Calculated properties

Crystal  Space group  Method  Remark  Result
hexagonal intermetallic ScHf5 (10-10) surface  P-62m  r²SCAN  on the ScHf side of (10−10), with the saddle 0.19 eV below the gas  barrier to splitting gaseous H2 in r2SCAN 0 eV
tetragonal AgIn2AsTe2 (001) surface  I-4m2  r²SCAN  on (001), next to Ag and Te  barrier to splitting gaseous H2 in r2SCAN 1.935 eV; energy of H2's fragments side by side in r2SCAN 1.84 eV; transition-state energy for splitting H2 in r2SCAN 1.94 eV
A15 Ta3Au (111) surface  Pm-3n  r²SCAN  on (111), with the saddle 0.28 eV below the gas  barrier to splitting gaseous H2 in r2SCAN 0 eV
trigonal intermetallic LiMg3Ga8 (10-11) surface  P3m1  r²SCAN  on the second side of (10−11), nearest to Ga and Li  barrier to splitting gaseous H2 in r2SCAN 0.705 eV; transition-state energy for splitting H2 in r2SCAN 0.71 eV